Relaxed structures from a DFT study of Ga on P's site at the P core of the 30° Shockley partial in BP (F-43m)

They can include metastable forms and reference structures, such as a clean host or a free molecule. Learned potentials proposed many of the starting structures, and made any amorphous part.

The defect in the dipole's cell (B288GaP287, charge +2), relaxed in r2SCAN:
576
Lattice="17.1489 -15.7539 0.7958 16.2748 15.7539 -0.6512 0 0 12.8304" pbc="T T T"
P 10.004 7.535 -0.248
B 11.875 8.185 -0.158
B 22.995 8.194 -0.2
P 13.766 4.907 -0.104
P 19.333 4.912 -0.086
B 15.623 5.559 -0.085
B 21.172 5.573 -0.129
P 15.605 7.525 -0.097
P 21.155 7.532 -0.138
B 17.459 8.177 -0.094
P 17.466 10.142 -0.071
P 11.891 10.163 -0.138
B 13.765 10.805 -0.08
B 19.316 10.796 -0.091
P 17.542 2.288 -0.016
B 13.817 2.94 -0.049
B 19.378 2.948 -0.042
P 13.814 12.773 -0.013
P 19.348 12.762 -0.036
B 15.685 13.43 0.009
P 10.303 -0.358 0.127
P 15.793 -0.334 0.084
B 12.125 0.312 0.074
B 17.624 0.323 0.064
B 10.372 -2.336 0.237
B 21.472 -2.283 0.213
P 23.42 -5.55 0.361
B 8.583 -5.022 0.376
B 25.289 -4.868 0.449
P 8.569 -3.081 0.368
P 25.292 -2.862 0.407
P 6.721 -5.612 0.467
B 4.911 -2.326 0.571
B 27.208 -2.256 0.726
P 4.938 -0.323 0.719
B 3.142 0.333 0.804
P 32.959 -0.337 0.928
B 31.144 0.335 0.973
P 3.356 2.308 0.965
B 5.257 2.958 1.039
P 27.364 -0.286 1.091
P 5.303 4.926 1.107
B 27.6 3.022 1.229
P 27.621 4.965 1.26
B 7.187 5.546 1.256
B 9.068 8.208 1.323
P 9.137 2.232 1.43
P 25.768 2.395 1.41
P 10.959 4.897 1.423
B 23.934 5.611 1.371
P 23.924 7.555 1.379
B 10.997 2.924 1.49
B 22.142 2.967 1.502
P 16.557 4.906 1.529
P 22.105 4.929 1.463
B 12.821 5.558 1.48
B 18.404 5.561 1.518
P 12.811 7.531 1.463
P 18.384 7.522 1.507
B 14.674 8.18 1.502
B 20.229 8.177 1.477
P 14.687 10.149 1.526
P 20.231 10.134 1.496
B 16.547 10.801 1.541
B 20.407 0.332 1.641
P 14.761 2.286 1.579
P 20.316 2.297 1.562
B 16.605 2.942 1.576
P 16.589 12.767 1.604
B 18.444 13.428 1.594
B 16.821 -12.773 1.748
P 7.635 -0.53 1.67
P 13.024 -0.344 1.708
P 18.576 -0.33 1.671
P 24.075 -0.276 1.666
B 9.362 0.288 1.728
B 14.858 0.322 1.677
P 14.966 -13.435 1.758
P 16.869 -10.807 1.81
B 18.729 -10.156 1.826
B 15.038 -7.531 1.844
P 15.024 -5.57 1.833
B 16.869 -4.915 1.823
P 11.286 -2.974 1.845
P 16.825 -2.951 1.775
B 13.114 -2.307 1.787
B 18.669 -2.295 1.773
B 13.188 -10.141 1.854
P 13.193 -8.185 1.873
P 18.747 -8.187 1.85
B 20.61 -7.537 1.891
P 20.603 -5.564 1.872
B 11.324 -4.936 1.885
B 22.464 -4.904 1.931
P 22.432 -2.929 1.863
B 24.284 -2.235 1.923
P 24.353 -8.214 2.029
B 9.499 -7.562 1.964
P 9.493 -5.614 1.974
B 7.646 -2.427 1.988
B 25.762 0.535 1.988
P 26.232 -5.553 2.095
B 5.795 -4.97 2.093
P 5.81 -3.022 2.129
B 28.113 -4.924 2.249
P 28.153 -2.95 2.321
B 5.989 0.303 2.317
B 30.052 -2.315 2.392
P 2.248 -0.34 2.383
B 0.432 0.333 2.427
P 30.24 -0.336 2.56
B 28.461 0.337 2.64
P 6.204 2.263 2.639
P 28.513 2.33 2.78
B 8.125 2.867 2.94
P 8.13 4.868 2.904
B 26.7 5.617 2.88
B 24.84 3.114 2.976
P 24.841 5.016 2.972
B 10.003 5.547 2.992
P 10.003 7.537 2.96
B 23 8.186 3.008
P 11.96 2.273 3.139
P 23.056 2.334 3.111
P 13.766 4.906 3.104
P 19.338 4.909 3.121
B 15.621 5.559 3.123
B 21.177 5.571 3.078
P 15.605 7.525 3.11
P 21.158 7.527 3.069
B 11.874 8.188 3.051
B 17.459 8.178 3.113
P 17.468 10.143 3.136
P 11.889 10.166 3.072
B 13.762 10.806 3.131
B 19.32 10.796 3.117
B 23.092 0.354 3.216
P 17.549 2.289 3.19
B 13.811 2.939 3.159
B 19.385 2.947 3.165
P 13.808 12.774 3.201
P 19.355 12.762 3.171
B 15.677 13.431 3.222
P 17.722 -13.438 3.346
P 15.808 -0.333 3.286
P 21.305 -0.318 3.279
B 12.075 0.31 3.305
B 17.641 0.324 3.267
B 14.072 -12.763 3.385
B 19.594 -12.775 3.367
P 14.104 -10.801 3.44
P 19.65 -10.809 3.433
B 15.952 -10.149 3.422
P 15.964 -8.185 3.445
B 17.817 -7.533 3.449
P 17.805 -5.568 3.436
B 14.094 -4.92 3.436
P 14.052 -2.959 3.392
P 19.615 -2.949 3.401
B 15.887 -2.298 3.367
B 21.46 -2.282 3.423
P 10.241 -0.367 3.367
B 21.523 -10.165 3.493
P 10.429 -8.198 3.547
P 21.546 -8.189 3.511
B 12.269 -7.536 3.487
P 12.256 -5.581 3.477
B 19.658 -4.915 3.457
B 10.351 -2.328 3.453
B 23.417 -7.541 3.601
P 23.422 -5.551 3.568
B 8.56 -4.966 3.596
P 8.541 -3.012 3.593
P 25.305 -2.875 3.608
P 6.718 -5.617 3.676
B 25.294 -4.873 3.654
B 4.931 -2.342 3.779
B 27.232 -2.267 3.916
P 5.05 -0.36 3.905
B 25.796 0.53 3.877
B 3.224 0.325 3.981
P 27.475 -0.3 4.19
P 32.933 -0.337 4.159
B 31.113 0.335 4.209
P 3.37 2.306 4.165
B 5.265 2.948 4.235
P 5.307 4.921 4.31
B 27.613 3.027 4.405
P 25.791 2.389 4.478
P 27.626 4.966 4.457
B 7.188 5.55 4.462
B 9.068 8.211 4.532
P 9.116 2.229 4.643
P 10.955 4.894 4.63
B 23.933 5.611 4.604
P 23.924 7.552 4.602
B 10.988 2.919 4.696
B 22.138 2.968 4.72
P 16.559 4.906 4.735
P 22.103 4.928 4.679
B 12.82 5.556 4.688
B 18.404 5.56 4.723
P 12.81 7.528 4.669
P 18.384 7.521 4.713
B 14.674 8.178 4.709
B 20.229 8.174 4.684
P 14.688 10.147 4.733
P 20.228 10.129 4.705
B 16.549 10.799 4.748
P 24.18 -0.271 4.763
P 14.767 2.287 4.782
P 20.314 2.297 4.778
B 16.608 2.943 4.781
P 16.592 12.766 4.808
B 18.447 13.426 4.796
P 13.05 -0.342 4.897
P 18.568 -0.33 4.894
B 14.872 0.322 4.874
B 20.391 0.331 4.87
P 14.959 -13.434 4.974
B 16.816 -12.771 4.962
P 16.866 -10.806 5.02
B 18.727 -10.153 5.036
P 15.024 -5.571 5.04
B 16.869 -4.916 5.031
P 11.294 -2.98 5.043
P 16.825 -2.952 4.983
B 13.12 -2.307 4.988
B 18.667 -2.296 4.983
B 9.277 0.279 4.976
B 13.19 -10.139 5.058
P 13.195 -8.185 5.079
P 18.747 -8.184 5.059
B 15.039 -7.531 5.052
B 20.611 -7.534 5.099
P 20.606 -5.56 5.08
B 11.325 -4.94 5.086
B 22.47 -4.899 5.137
P 22.443 -2.921 5.067
B 24.307 -2.227 5.113
P 24.353 -8.212 5.237
B 9.502 -7.568 5.165
P 9.496 -5.629 5.163
P 26.229 -5.55 5.306
B 5.792 -4.982 5.304
B 7.623 -2.43 5.26
P 5.796 -3.039 5.353
B 28.108 -4.918 5.462
P 28.143 -2.941 5.538
B 30.036 -2.309 5.606
P 2.281 -0.341 5.566
B 0.464 0.334 5.616
B 5.905 0.314 5.561
P 7.613 -0.536 5.658
P 30.152 -0.326 5.796
B 28.308 0.359 5.878
P 6.186 2.273 5.855
P 28.466 2.337 5.992
P 8.126 4.873 6.113
B 26.707 5.601 6.087
B 8.12 2.876 6.152
B 24.901 2.962 6.176
P 24.872 4.935 6.174
B 10.002 5.548 6.199
P 10.004 7.536 6.166
B 22.994 8.191 6.215
P 11.971 2.276 6.339
P 23.082 2.314 6.313
P 13.769 4.908 6.31
P 19.335 4.911 6.329
B 15.623 5.56 6.33
B 21.172 5.572 6.286
P 15.606 7.525 6.318
P 21.155 7.528 6.277
B 11.875 8.187 6.257
B 17.459 8.177 6.321
P 17.465 10.141 6.344
P 11.891 10.163 6.277
B 13.765 10.806 6.335
B 19.315 10.793 6.324
B 23.226 0.357 6.398
P 17.545 2.289 6.398
B 13.818 2.943 6.363
B 19.379 2.949 6.373
P 13.813 12.773 6.403
P 19.34 12.756 6.381
B 15.683 13.431 6.423
P 17.731 -13.437 6.549
P 10.336 -0.366 6.549
P 15.803 -0.334 6.494
P 21.377 -0.318 6.467
B 12.132 0.313 6.483
B 17.629 0.323 6.477
B 14.047 -12.769 6.596
B 19.602 -12.777 6.57
P 14.095 -10.804 6.649
P 19.653 -10.81 6.639
B 15.947 -10.151 6.63
P 17.806 -5.566 6.643
B 14.093 -4.922 6.643
P 14.052 -2.96 6.597
P 19.62 -2.945 6.607
B 15.886 -2.299 6.574
B 21.472 -2.282 6.628
B 21.526 -10.169 6.699
P 15.962 -8.186 6.653
P 21.547 -8.19 6.718
B 12.268 -7.541 6.694
B 17.816 -7.532 6.657
P 12.254 -5.585 6.683
B 19.66 -4.913 6.664
B 10.37 -2.344 6.652
P 10.427 -8.206 6.752
B 23.417 -7.54 6.809
P 23.42 -5.549 6.776
B 8.581 -5.028 6.789
P 8.58 -3.114 6.785
P 25.292 -2.862 6.822
P 6.72 -5.625 6.882
B 25.289 -4.867 6.865
B 4.904 -2.344 6.987
B 27.207 -2.255 7.142
P 4.955 -0.35 7.13
B 3.167 0.334 7.207
P 32.955 -0.337 7.342
B 31.14 0.336 7.389
P 3.36 2.311 7.379
P 27.362 -0.286 7.506
B 5.261 2.949 7.452
P 5.305 4.922 7.522
B 27.599 3.021 7.644
P 27.621 4.963 7.675
B 7.188 5.55 7.672
B 9.069 8.209 7.738
P 9.144 2.24 7.84
P 25.768 2.394 7.826
P 10.961 4.901 7.835
B 23.935 5.606 7.786
P 23.926 7.549 7.792
B 11.003 2.929 7.9
B 22.142 2.966 7.917
P 16.559 4.907 7.943
P 22.105 4.927 7.878
B 12.824 5.56 7.894
B 18.405 5.561 7.932
P 12.812 7.532 7.877
P 18.385 7.523 7.921
B 14.675 8.181 7.916
B 20.23 8.176 7.891
P 14.687 10.149 7.941
P 20.231 10.132 7.911
P 7.679 -0.541 8.027
P 14.765 2.286 7.991
P 20.317 2.297 7.977
B 16.608 2.943 7.99
B 16.547 10.801 7.956
P 16.588 12.767 8.019
B 18.442 13.427 8.006
P 13.049 -0.344 8.11
P 18.578 -0.33 8.086
P 24.075 -0.276 8.081
B 9.394 0.293 8.122
B 14.872 0.322 8.085
B 20.408 0.331 8.056
P 14.964 -13.434 8.173
B 16.817 -12.771 8.163
P 16.867 -10.806 8.225
B 18.728 -10.154 8.242
P 15.024 -5.571 8.247
B 16.87 -4.915 8.238
P 16.827 -2.951 8.19
B 13.123 -2.309 8.196
B 18.67 -2.295 8.188
B 13.187 -10.141 8.27
P 13.194 -8.186 8.288
P 18.747 -8.185 8.266
B 15.039 -7.531 8.259
B 20.61 -7.537 8.307
P 20.603 -5.563 8.288
B 11.328 -4.944 8.295
B 22.464 -4.903 8.346
P 11.298 -2.982 8.255
P 22.432 -2.929 8.279
B 24.284 -2.235 8.338
P 24.353 -8.211 8.445
B 9.503 -7.574 8.376
P 9.501 -5.633 8.377
B 7.653 -2.442 8.379
B 25.761 0.535 8.404
P 26.232 -5.552 8.511
B 5.798 -4.976 8.507
P 5.81 -3.028 8.545
B 28.114 -4.924 8.665
P 28.153 -2.95 8.736
B 6.022 0.293 8.709
B 30.052 -2.315 8.807
P 2.253 -0.342 8.785
B 0.435 0.334 8.834
P 30.237 -0.336 8.975
B 28.459 0.337 9.055
P 6.214 2.26 9.053
P 28.512 2.331 9.196
P 8.133 4.869 9.318
B 26.701 5.614 9.298
B 8.135 2.864 9.357
B 24.84 3.113 9.393
P 24.841 5.017 9.387
B 10.005 5.547 9.406
P 10.004 7.538 9.375
B 23.002 8.181 9.421
P 11.962 2.273 9.549
P 23.056 2.335 9.526
P 13.766 4.906 9.518
P 19.338 4.91 9.536
B 15.623 5.559 9.538
B 21.178 5.569 9.492
P 15.605 7.525 9.525
P 21.158 7.529 9.484
B 11.875 8.187 9.466
B 17.46 8.178 9.528
P 11.889 10.167 9.487
B 13.763 10.806 9.546
B 19.32 10.798 9.529
B 23.091 0.353 9.633
P 17.549 2.289 9.605
B 13.817 2.939 9.573
B 19.385 2.947 9.58
P 17.468 10.143 9.551
P 13.808 12.775 9.616
P 19.356 12.764 9.586
B 15.677 13.431 9.636
P 15.81 -0.333 9.701
P 21.304 -0.316 9.695
B 12.109 0.307 9.691
B 17.643 0.324 9.683
P 17.721 -13.437 9.757
B 14.071 -12.763 9.801
B 19.592 -12.775 9.78
P 19.649 -10.809 9.848
B 15.951 -10.148 9.838
P 14.055 -2.959 9.806
P 19.614 -2.948 9.817
B 15.89 -2.298 9.782
B 21.46 -2.282 9.839
P 10.28 -0.365 9.76
P 14.103 -10.801 9.856
B 21.524 -10.168 9.907
P 15.963 -8.185 9.86
P 21.546 -8.189 9.927
B 12.27 -7.538 9.902
B 17.816 -7.533 9.865
P 12.258 -5.582 9.892
P 17.804 -5.567 9.852
B 14.095 -4.921 9.851
B 19.657 -4.915 9.873
B 10.37 -2.336 9.859
P 10.43 -8.199 9.962
B 23.417 -7.541 10.016
P 23.421 -5.55 9.983
B 8.572 -4.989 9.987
P 8.558 -3.022 9.987
P 25.305 -2.875 10.023
P 6.723 -5.617 10.087
B 25.294 -4.873 10.07
B 4.932 -2.337 10.191
B 27.231 -2.268 10.332
P 5.058 -0.35 10.323
B 25.796 0.53 10.292
B 3.219 0.327 10.375
P 27.474 -0.299 10.607
P 32.935 -0.337 10.57
B 31.114 0.335 10.621
P 3.368 2.303 10.572
B 5.265 2.94 10.646
P 5.309 4.919 10.724
B 27.614 3.027 10.823
P 25.791 2.39 10.895
P 27.626 4.968 10.875
B 7.19 5.545 10.877
B 9.068 8.209 10.947
P 10.953 4.896 11.044
B 23.934 5.611 11.019
P 23.925 7.557 11.017
P 9.113 2.221 11.051
B 10.995 2.916 11.111
B 22.137 2.968 11.136
P 22.103 4.931 11.094
B 12.822 5.553 11.103
B 18.405 5.56 11.138
P 12.809 7.528 11.084
P 18.384 7.523 11.128
B 14.675 8.177 11.124
B 20.231 8.174 11.098
P 14.688 10.146 11.148
P 20.227 10.135 11.119
P 24.18 -0.269 11.178
P 14.763 2.286 11.199
P 20.312 2.298 11.194
B 16.608 2.942 11.197
P 16.558 4.906 11.15
B 16.549 10.799 11.162
P 16.593 12.766 11.223
B 18.449 13.428 11.21
P 13.042 -0.342 11.313
P 18.566 -0.33 11.311
B 9.408 0.29 11.326
B 14.871 0.321 11.289
B 20.39 0.331 11.287
P 14.959 -13.435 11.388
B 16.816 -12.772 11.376
P 16.866 -10.806 11.435
B 16.868 -4.915 11.447
P 16.824 -2.951 11.4
B 13.123 -2.308 11.403
B 18.666 -2.295 11.399
B 18.727 -10.154 11.451
B 13.19 -10.139 11.475
P 13.194 -8.184 11.496
P 18.747 -8.184 11.474
B 15.039 -7.53 11.468
B 20.611 -7.534 11.514
P 15.023 -5.569 11.457
P 20.606 -5.56 11.495
B 11.328 -4.94 11.501
P 11.294 -2.976 11.461
P 22.442 -2.92 11.482
B 24.307 -2.228 11.529
B 9.502 -7.566 11.58
P 9.497 -5.618 11.577
B 22.47 -4.899 11.552
B 7.66 -2.556 11.621
P 24.353 -8.213 11.651
P 26.229 -5.55 11.721
B 5.797 -4.983 11.715
P 5.812 -3.013 11.762
B 28.108 -4.92 11.877
P 28.143 -2.941 11.953
B 30.037 -2.31 12.022
Ga 7.592 -0.486 12.036
P 2.284 -0.338 11.978
B 0.465 0.332 12.026
B 5.773 0.376 11.983
P 30.154 -0.326 12.211
B 28.31 0.358 12.293
P 6.172 2.272 12.277
P 28.467 2.337 12.408
P 8.128 4.865 12.526
B 26.706 5.605 12.504
B 8.119 2.861 12.567
B 24.901 2.963 12.591
P 24.872 4.939 12.59
B 10.003 5.544 12.615
P 23.081 2.315 12.728
B 23.226 0.357 12.814
P 11.964 2.274 12.759
P 21.377 -0.318 12.883
P 17.733 -13.438 12.962
B 14.05 -12.769 13.012
B 19.604 -12.78 12.983
B 15.948 -10.152 13.046
P 14.047 -2.957 13.017
P 19.62 -2.945 13.023
B 15.883 -2.298 12.991
P 14.096 -10.804 13.065
P 19.654 -10.812 13.052
B 21.527 -10.17 13.113
P 15.963 -8.186 13.068
P 21.547 -8.191 13.132
B 12.267 -7.538 13.11
B 17.816 -7.533 13.072
P 12.251 -5.58 13.102
P 17.805 -5.566 13.059
B 14.091 -4.92 13.06
B 19.66 -4.913 13.079
P 10.425 -8.198 13.172
B 23.418 -7.542 13.223
